Computed values

Within r²SCAN, IrPt5Cu4 (P4/mmm) is found to have a K0 of 231 GPa.